First-principles data

| Compound | Symmetry | Functional | Remark | Result | experiment |
|---|---|---|---|---|---|
| Ba2CdTe2F2 | P-4m2 | r2SCAN+rVV10 | - | energy above hull 0.0 meV/atom; cohesive energy 4.39 eV/atom; density 5.77 g/cm³; formation energy with spin-orbit coupling -2.587 eV/atom | - |
| CaIrO3-type Al2O3 | - | r2SCAN with spin–orbit coupling | - | r2SCAN gap with the coupling 5.58 eV | Al2O3 (sapphire, R-3c): band gap = 9.0 eV (300 K) |
| K2NaBiCl6 | P21/c | r2SCAN+rVV10 | - | quadrupole coupling size (Na) 0.475 MHz; highest NQR line (Na) 0.264 MHz; field gradient Vzz (Bi) -2.50 ×10²¹ V/m²; field gradient's asymmetry (Bi) 0.62; quadrupole coupling size (Bi) 25.5 MHz; highest NQR line (Bi) 4.12 MHz | - |
| SnB5O7F3 | Cmc21 | r²SCAN | - | electron mass (along b) 1.6 m_e; electron mass (along c) 4.5 m_e; electron mass (along a) 31 m_e | - |
| FePd3 | Imm2 | r²SCAN | - | unscreened plasma energy of free electrons 5.45 eV; least unscreened plasma energy over polarisations 4.79 eV; lowest plasmon 7.96 eV; plasmonic quality −ε1/ε2 at 633 nm 0.39; sunlight absorbed by an opaque piece 33 %; daylight through a 10 nm film 19 % | - |
| CoW(PO4)2 | P21/m | r2SCAN+U | - | electrons per atom (filled shells, O 2p) 5.0; band centre from the valence band top (filled shells, O 2p) -4.72 eV | - |
| tetradymite-type Bi2Te2Se | - | r2SCAN+rVV10 | - | mean Bader basin volume (Bi) 26.1 Å³; mean Bader basin volume (Te) 41.2 Å³; mean Bader basin volume (Se) 30.7 Å³ | - |
| Rb2LaAcSe4 | P2/m | r2SCAN+rVV10 | - | nearest neighbours (La–Se) 3.04 Å; nearest neighbours (Ac–Se) 3.11 Å; nearest neighbours (Rb–Se) 3.45 Å | - |
| Sr2MnPd4Ge3 | P-4m2 | r²SCAN | - | formation energy -0.68 eV/atom | - |
| MgZnW2N4 | P-3m1 | r²SCAN | - | cohesive energy with spin-orbit coupling 5.37 eV/atom | - |
| KPaO2S | P4mm | r²SCAN | - | r2SCAN gap without the coupling 2.50 eV | - |
| Ni2PtIn | I4/mmm | r²SCAN | - | permittivity at 633 nm (ε1) -8.8; permittivity at 633 nm (ε2) 18 | - |
| Sc4AgAu3 | R-3m | r²SCAN | - | interband ε2 (0.5 eV) 85; interband ε2 (0.75 eV) 31; interband ε2 (1 eV) 12; interband ε2 (1.25 eV) 7.2; interband ε2 (1.5 eV) 7.0; interband ε2 (2 eV) 5.7 | - |
| CaYCu2 | Amm2 | r²SCAN | - | width of hyperbolic range 0.00 eV; mean interband ε2 from 800 to 2500 nm 45 | - |
| Ca2YMg9 | R-3m | r²SCAN | - | reflectance (450 nm) 68 %; reflectance (550 nm) 66 %; reflectance (633 nm) 64 %; reflectance (650 nm) 65 % | - |
| AcThPt2 | R-3m | r²SCAN | - | electrons per atom (filled shells, Ac 6d) 2.1; band centre from the Fermi level (filled shells, Ac 6d) -3.03 eV; electrons per atom (filled shells, Ac 5f) 0.4; band centre from the Fermi level (filled shells, Ac 5f) -2.70 eV; electrons per atom (filled shells, Th 6d) 2.5; band centre from the Fermi level (filled shells, Th 6d) -3.40 eV | - |
| RbNaAuAs | P21/m | r²SCAN | - | r2SCAN gap without the coupling 0.77 eV | - |
| Ca2VPt7P3 | I-4m2 | r²SCAN | metallic, and in good metals electrons carry most of the heat | bulk over shear modulus 2.89; longitudinal sound speed 4.47 km/s; transverse sound speed 2.17 km/s; mean sound speed 2.44 km/s; Debye temperature 284 K; minimum lattice thermal conductivity 0.75 W/(m K) | - |
| RaSrBr4 | R-3m | r2SCAN+rVV10 | - | electron effective mass 0.33 m_e | - |
| C11H15NO5 | P-1 | r2SCAN+rVV10 | - | electrons per atom (filled shells, C 2p) 2.6; band centre from the valence band top (filled shells, C 2p) -5.96 eV; electrons per atom (filled shells, H 1s) 0.6; band centre from the valence band top (filled shells, H 1s) -5.86 eV; electrons per atom (filled shells, O 2p) 4.3; band centre from the valence band top (filled shells, O 2p) -5.04 eV | - |
| Cs2PbCrBr6 | I4/mmm | r2SCAN+U+rVV10 | - | band centre from the valence band top (filled shells, Cr 3d) -2.75 eV; electrons per atom (filled shells, Br 4p) 5.6; band centre from the valence band top (filled shells, Br 4p) -3.49 eV | - |
| Ag5RhBr12 | C2/m | r2SCAN+rVV10 | - | electrons per atom (filled shells, Ag 4d) 9.7; band centre from the Fermi level (filled shells, Ag 4d) -3.11 eV; electrons per atom (filled shells, Rh 4d) 7.8; band centre from the Fermi level (filled shells, Rh 4d) -2.53 eV; electrons per atom (filled shells, Br 4p) 5.3; band centre from the Fermi level (filled shells, Br 4p) -2.53 eV | - |
| Cs6Fe3Br14 | P1 | r2SCAN+U+rVV10 | - | calculated band gap 0.56 eV | - |
| CaCoPdGe2 | I-4m2 | r²SCAN | - | magnetic moment 0.00 μB/atom | - |